Simulation summary

compound & space group & case & method & remark & result \\
\hline
monoclinic Sn2GeSi3N8 & C2, monoclinic & -0.8% isotropic strain within the (001) plane & PBE & doubtful & hole effective mass (harmonic mean over directions) 1.469 mₑ \\
tetragonal Na3NbO8 (sodium niobium oxide) & I-42m, tetragonal & - & PBE & doubtful & hole effective mass (harmonic mean over directions) 5.683 mₑ \\
trigonal Mo2SSe3 & P3m1, trigonal & uniaxial [0001] strain of +3.6%, laterally clamped & PBE+D3(BJ) & - & hole effective mass (harmonic mean over directions) 1.525 mₑ; total energy per atom referenced to zero strain 3.602 meV/atom; uniaxial stress σ (positive in tension) 1.741 GPa \\
monoclinic ScTaO4 (scandium orthotantalate) & P21, monoclinic & - & PBEsol & doubtful & hole effective mass (harmonic mean over directions) 3.323 mₑ \\
Ba2SrSi6N2O12 & P3 & at 6 GPa & GLLB-SC & - & hole effective mass (harmonic mean over directions) 2.414 mₑ \\
trigonal Hf2GeO6 & P-3m1, trigonal & - & PBEsol & - & hole effective mass (harmonic mean over directions) 0.960 mₑ \\
Na2MgC2O6 & R-3 & - & PBE & doubtful & hole effective mass (harmonic mean over directions) 7.016 mₑ \\
monoclinic ZnSiO3 (zinc metasilicate) & Cm, monoclinic & -1% axial strain in the [001] direction & PBE+D3 & doubtful & hole effective mass (harmonic mean over directions) 1.426 mₑ \\